Simulation summary

TM predicts that monoclinic Au₃AlSbBi (space group P2₁/m, #11) (remark: doubtful: it includes the strain energy of another functional's geometry) has a formation energy of -0.06 eV per atom.
PET-OMAD-S (machine-learned potential) gives tetragonal AgAlHfSe₄ (space group I4̄, #82) a volume of 26.7 Å³ per atom.
DFT-PBEsol gives ZnAl2O4 (space group P-42m) (on the lattice of CdAl2O4) an elastic constant C33 of 131.3 GPa, an elastic constant C44 of 46.98 GPa and a Poisson's ratio (Hill average) of 0.259.
r²SCAN+D3(BJ) gives rhombohedral Hf₂PtS₆ (space group R3̄, #148) a theoretical band gap of 1.61 eV.
DFT-PBEsol gives HfPo (space group P63/mmc) (remark: doubtful: the average over energy may be far from the value at the Fermi level itself, and can even change the other way) a density of states within about 0.2 eV of the Fermi level of 0.478 states/eV per atom.
DFT-r2SCAN gives tetragonal MgZr₂Mo (space group P4/mmm, #123) (+2.25% uniaxial deformation along [001]) a density of states within about 0.2 eV of the Fermi level of 0.927 states/eV per atom, a mean Fermi velocity of 3.139 10⁵ m/s, an energy relative to the unstrained cell of 1.490 meV/atom and a uniaxial stress, positive in tension of 1.000 GPa.
rVV10 gives monoclinic C₈H₂Cl₄O₄ (space group C2/m, #12) a theoretical band gap of 3.36 eV.
HSEsol gives rock-salt RbF (space group Fm-3m) (-2% uniaxial strain along [110]) a theoretical band gap of 7.61 eV. When unstrained RbF (rock salt, Fm-3m) is measured, the band gap is 10.3 eV (mostly low-temperature values).
PET-MAD-S 1.6 (machine-learned potential) predicts that cubic La₂Au₆In (space group Fm3̄m, #225) (remark: without LO-TO splitting) has a highest zone-center phonon of 177 cm⁻¹.
MGGAC gives hexagonal MnAl₂Ga (space group P6₃/mmc, #194) (moments aligned in the same direction) a density of states within about 0.4 eV of the Fermi level of 0.452 states/eV per atom, a spin polarisation near the Fermi level of -61.81 % and a largest spin moment on one atom of 2.266 μB.
DFT-r2SCAN gives Sr2Zn2As3 (space group C2/m) (-3.6% biaxial strain in the (001) plane) an energy relative to the unstrained cell of 24.57 meV/atom and a mean in-plane stress, positive in tension of -4.663 GPa.
r²SCAN+D3(BJ) predicts that monoclinic C₂CuN₂Se₂ (space group C2/m, #12) has a volume of 17.7 Å³ per atom.
HSE06+D3(BJ) gives 1T-ZrTe₂ ([112̄0]–[11̄00] shear strain: +1.2%) a theoretical band gap of 0.00 eV.
DFT-HSE06 gives MnRh2WO8 (space group Cmmm) (-1.2% biaxial strain in the (100) plane) a theoretical band gap of 0.00 eV.
PET-OMat-S (machine-learned potential) gives ScHf4Tl5 (space group P4/mmm) a formation energy of 0.05 eV per atom.
SCAN+rVV10 predicts that L12 Fe₃Ge (-2% uniaxial deformation along [001]) has a magnetic moment of 1.92 μB per atom. In experiments on unstrained Fe3Ge (cubic, Pm-3m), the saturation moment per atom is 1.65 μB.